Simulation summary

At the LDA level, Rb2K3NaF6 (space group C2) shows a cell volume per atom of 18 Å^3/atom. According to HSE, Pb$_{2}$Mn (space group I4/mcm) (under +4.5% shear between [110] and [001]) has a lowest Γ-point phonon frequency excluding acoustic modes (imaginary reported as negative) of 31.69 cm^-1. According to r²SCAN, WHfSi (space group Pnma) has a Debye temperature Θ$_{D}$ from the average sound velocity of 390.2 K. At the r2SCAN+D3(BJ) level, PtZrSSe$_{3}$ (space group Pm) (remark: without LO-TO splitting) shows an ω$_{max}$(Γ) of 385 cm^-1. According to r²SCAN, InAg$_{2}$Au (space group I4/mmm) has a cell volume per atom of 18 Å^3/atom. At the r2SCAN+rVV10 level, MgZn3Se3Te (space group Pmm2) (remark: doubtful: it includes the strain energy of another functional's geometry) shows a ΔE$_{f}$ of -0.9 eV per atom. According to r2SCAN+SOC, Sn$_{3}$NiBa (space group I4mm) (+1% (001) biaxial strain) has an electronic density of states near the Fermi level (within about 0.2 eV) of 0.375 states/eV per atom, an E$_{strained}$ − E$_{unstrained}$ of 2.021 meV/atom and an average in-plane stress (tensile positive) of 1.131 GPa. At the TM level, TlInSeCl6 (space group I-4) shows a cell volume per atom of 26 Å^3/atom. At the GGA-PBEsol level, InCuZr (space group P6$_{3}$/mmc) shows a B$_{0}$ of 120 GPa. At the mTASK level, Ga$_{3}$InP$_{2}$As$_{2}$ (space group P$\bar{4}$m2) shows a theoretical direct band gap of 1.790 eV. According to r2SCANh, Ga4P2AsSb (space group P3m1) (on the lattice of Al4P2AsSb) has a theoretical bandgap energy of 0.3 eV. At the r²SCAN level, SrBaSeSO$_{8}$ (space group P3m1) (+1% equibiaxial strain in (10$\bar{1}$0), other strain components zero) shows an average nearest-neighbor distance of 1.742 Å, a shortest center-to-vertex distance in the Se coordination polyhedron of 1.639 Å and a maximum distance from Se to its first-shell neighbors of 1.643 Å.